First-principles data

| Formula | Symmetry | Theory | Electronic DOS in a window of about ±0.2 eV centered on the Fermi energy [states/eV per atom] | Mean carrier speed at the Fermi energy [10⁵ m/s] | Intraband plasma frequency ωp (isotropic average) [eV] | in-plane Drude plasma frequency [eV] | Intraband plasma frequency ωp (E ∥ c) [eV] | ⟨ρλ⟩ (orientational average) [10⁻¹⁶ Ω m²] |
|---|---|---|---|---|---|---|---|---|
| VRuGa | I4mm, No. 107 | r2SCAN+rVV10 | 0.458 | 3.487 | 3.448 | 3.567 | 3.196 | 16.82 |